Simulation summary

rev-vdW-DF2 run on bare monoclinic HfO2(-111), ordered monolayer of the sulfonic acid C12H26O3S (R-SO3H → RSO3* + H*, R = dodecyl, H* on a surface anion) (remark: this kind of calculation missed its lab check) finished: packing density with the lowest energy per molecule (out of 2.29 and 4.58) = 2.29 molecules/nm²
optB88-vdW on rev-vdW-DF2 geometries run on Cu(111) (clean surface), ordered monolayer of the thiol C18H38S (R-SH → RS* + ½ H2, R = octadecyl) (remark: this kind of calculation missed its lab check; without the metal adatoms that real thiolates bind) finished: packing density with the lowest energy per molecule (out of 3.64, 4.55 and 5.21) = 5.21 molecules/nm²
r2SCAN+rVV10 on rev-vdW-DF2 geometries run on Ru(0001) (clean surface), ordered monolayer of the thiol C6H6S (R-SH → RS* + ½ H2, R = phenyl) (remark: this kind of calculation missed its lab check) finished: packing density with the lowest energy per molecule (out of 3.17, 3.97 and 4.54) = 3.17 molecules/nm²
optB88-vdW on rev-vdW-DF2 geometries run on bare anatase TiO2(101), ordered monolayer of the phosphonic acid C10H6F17O3P (R-PO(OH)2 → RPO3H* + H*, R = 1H,1H,2H,2H-perfluorodecyl, H* on a surface anion) (remark: this kind of calculation missed its lab check) finished: packing density with the lowest energy per molecule (out of 2.07, 2.58 and 3.45) = 2.58 molecules/nm²